First-principles data

DFT-r2SCAN run on Co₂FeMnGe₂ (Pmc2₁, #26), 1/1 superlattice finished: mean Fe–neighbor distance (13 nearest neighbors) = 2.717 Å